orthorhombic CsYCdTe3 (Cmcm, #63) was studied in r²SCAN+rVV10, where its electron mass (along a) equals 0.25 m_e, its electron mass (along c) equals 1.4 m_e and its electron mass (along b) equals 2.7 m_e. Within DFT-r2SCAN, tetragonal Pd2CuAl (P4/mmm, #123) is found to have a width of hyperbolic range of 0.00 eV and a mean interband ε2 from 800 to 2500 nm of 43. tetragonal V2Rh9Pt (P4/mmm, #123) was studied in DFT-r2SCAN, where its reflectance (450 nm) equals 75 %, its reflectance (550 nm) equals 76 %, its reflectance (633 nm) equals 76 % and its reflectance (650 nm) equals 77 %. rhombohedral ZnAlPS (R3m, #160) was studied in DFT-r2SCAN, where its electrons per atom (filled shells, Zn 3d) equals 10, its band centre from the valence band top (filled shells, Zn 3d) equals -6.48 eV, its electrons per atom (filled shells, Al 3p) equals 1.7, its electrons per atom (filled shells, P 3p) equals 4.2, its band centre from the valence band top (filled shells, P 3p) equals -2.16 eV and its electrons per atom (filled shells, S 3p) equals 5.1. Within DFT-r2SCAN, tetragonal LaCuAs2 (I4/mmm, #139) is found to have a resistivity times mean free path along worst axis of 439 ×10⁻¹⁶ Ω m². tetragonal YCuMg30O32 (P4/mmm, #123) was studied in DFT-HSE06, where its computed band gap with spin-orbit coupling equals 3.34 eV. Within DFT-r2SCAN, monoclinic Sc2CoSn2 (C2/m, #12) is found to have a formation energy of -0.50 eV/atom. cubic NiPtCuGa (F-43m, #216) was studied in DFT-r2SCAN, where its site moments (Ni) equals 0.13 μB. Within DFT-r2SCAN, orthorhombic Ni5Pd2 (Ibam, #72) is found to have a site moments (Pd) of 0.24 μB. monoclinic Ba4Sr3Ca2 (C2/m, #12) was studied in DFT-r2SCAN, where its states at the Fermi level per eV per atom of its element (Ba 5d) equals 0.62, its states at the Fermi level per eV per atom of its element (Sr 4d) equals 0.46 and its states at the Fermi level per eV per atom of its element (Ca 3d) equals 0.26. triclinic Cu3AuF8 (P-1, #2) was studied in DFT-r2SCAN, where its net magnetic moment equals 0.00 μB/atom. orthorhombic ZrPd6In5 (Immm, #71) was studied in DFT-r2SCAN, where its formation energy equals -0.61 eV/atom. orthorhombic SrNbO3 (Imma, #74) was studied in DFT-r2SCAN, where its formation energy equals -3.09 eV/atom. Within DFT-r2SCAN, monoclinic GaAl (C2/m, #12) is found to have a field gradient Vzz (Ga) of -2.71 ×10²¹ V/m², a field gradient's asymmetry (Ga) of 0.17, a quadrupole coupling size (Ga) of 11.2 MHz, a highest NQR line (Ga) of 5.62 MHz, a field gradient Vzz (Al) of 0.64 ×10²¹ V/m² and a field gradient's asymmetry (Al) of 0.39. Within DFT-r2SCAN, tetragonal LaHfCo (P4/nmm, #129) is found to have a mean Bader charge (La) of 0.86 e, a mean Bader charge (Hf) of 1.07 e and a mean Bader charge (Co) of -1.94 e. Within DFT-r2SCAN, orthorhombic Hf2Ga2Al (Fdd2, #43) (remark: metallic, and in good metals electrons carry most of the heat) is found to have a bulk over shear modulus of 1.65, a longitudinal sound speed of 4.86 km/s, a transverse sound speed of 2.82 km/s, a mean sound speed of 3.13 km/s, a Debye temperature of 359 K and a minimum lattice thermal conductivity of 0.87 W/(m K). Within DFT-r2SCAN, orthorhombic La2Ir2Au (Immm, #71) (remark: elastically unstable) is found to have an elastic constant (C44) of 13.2 GPa, an elastic constant (C55) of 24.9 GPa and an elastic constant (C66) of -1.2 GPa. Within r²SCAN+rVV10, orthorhombic Sr4SnBiO (Cmcm, #63) is found to have a nearest neighbours (Sr–O) of 2.51 Å, a nearest neighbours (Sr–Bi) of 3.39 Å and a nearest neighbours (Sr–Sn) of 3.40 Å. Within DFT-r2SCAN, tetragonal Cs2SrP4O12 (I-4, #82) is found to have an electron density of states mass of 0.53 m_e, an effective density of conduction states at 300 K of 9.7e+18 per cm³, a distance to the next conduction band of 1.59 eV, a hole mass of 27 m_e, a hole density of states mass of 24 m_e and an effective density of valence states at 300 K of 3e+21 per cm³. orthorhombic CsLaI4 (Cmc21, #36) was studied in r²SCAN+rVV10, where its computed band gap equals 3.12 eV. Within r²SCAN+rVV10, the Mössbauer hyperfine parameters of 119Sn in tetragonal Y2SnSe (I41/amd, #141) is found to have an isomer shift against CaSnO3 or SnO2 (Sn) of 1.91 mm/s and a quadrupole splitting (Sn) of 0.03 mm/s. rhombohedral SrZr(BO3)2 (R-3, #148) was studied in DFT-r2SCAN, where its elastic constant (C15) equals -13.9 GPa. trigonal CoCr4Te8 (P-3m1, #164) was studied in DFT-r2SCAN, where its nearest neighbours (Co–Te) equals 2.64 Å and its nearest neighbours (Cr–Te) equals 2.72 Å. monoclinic LaP5 (P21/m, #11) was studied in DFT-r2SCAN, where its electron density of states mass equals 1.6 m_e, its effective density of conduction states at 300 K equals 4.9e+19 per cm³, its distance to the next conduction band equals 0.38 eV, its hole mass equals 0.75 m_e, its hole density of states mass equals 0.98 m_e and its effective density of valence states at 300 K equals 2.4e+19 per cm³. orthorhombic CaRhZn (Pnma, #62) was studied in DFT-r2SCAN, where its formation energy equals -0.48 eV/atom. tetragonal La2Pd4SbAs3 (P-4m2, #115) was studied in DFT-r2SCAN, where its unscreened plasma energy of free electrons equals 3.66 eV, its least unscreened plasma energy over polarisations equals 3.08 eV, its lowest plasmon equals 13.87 eV, its sunlight absorbed by an opaque piece equals 46 %, its daylight through a 10 nm film equals 31 % and its width of hyperbolic range equals 0.00 eV. orthorhombic Fe2PtAu (Pmmm, #47) was studied in DFT-r2SCAN, where its net magnetic moment equals 1.68 μB/atom. tetragonal SrNi2P2 (P4/nmm, #129) was studied in DFT-r2SCAN, where its interband ε2 (0.5 eV) equals 47, its interband ε2 (0.75 eV) equals 34, its interband ε2 (1 eV) equals 28, its interband ε2 (1.25 eV) equals 19, its interband ε2 (1.5 eV) equals 12 and its interband ε2 (2 eV) equals 8.5. Within DFT-r2SCAN, tetragonal Sr2Pd4GeSi3 (P-4m2, #115) is found to have a volume of 18.8 Å³/atom. Within DFT-r2SCAN, orthorhombic SrCaCuGa (Amm2, #38) is found to have a field gradient Vzz (Ga) of -2.65 ×10²¹ V/m², a field gradient's asymmetry (Ga) of 0.74, a quadrupole coupling size (Ga) of 11.0 MHz and a highest NQR line (Ga) of 5.96 MHz. CaCO3 (P21) was studied in r²SCAN shifted to the HSE06 gap, where its onset of direct absorption at 1 per μm equals 7.34 eV, its computed onset above band gap equals 0.39 eV, its onset of direct absorption at 10 per μm equals 8.11 eV, its direct absorption at 589 nm equals 0.00 per μm and its efficiency of an ideal solar cell 0.5 μm thick by direct absorption equals 0.0 %. Within DFT-r2SCAN, tetragonal Ba2MgPt4Ga3 (P-4m2, #115) is found to have an interband ε2 (0.5 eV) of 68, an interband ε2 (0.75 eV) of 49, an interband ε2 (1 eV) of 31, an interband ε2 (1.25 eV) of 23, an interband ε2 (1.5 eV) of 16 and an interband ε2 (2 eV) of 15.